## tetragonal Zr<sub>2</sub>SiGeO<sub>8</sub> (space group I-4m2, no. 119)
DFT-LDA results
enthalpy of mixing ΔH<sub>mix</sub> from the I41/amd end members ZrSiO<sub>4</sub> and ZrGeO<sub>4</sub>: 8.557 meV per atom